First-principles data

Crystal, Space group, System, Method, Remark, Result
PaOBr3, C2/m, [100]–[010] shear strain: +2.4%, rVV10, doubtful, hole mass (harmonic mean over directions) 2.025 m_e
PtNiSi2 (platinum nickel silicide), Pmn2_1, -, PBE, -, lattice constant a 3.521 Å; lattice constant b 5.402 Å; lattice constant c 5.837 Å; density 9.271 g/cm³; mean distance to the nearest neighbour 2.367 Å; shortest distance from Ni to its first shell of neighbours 2.372 Å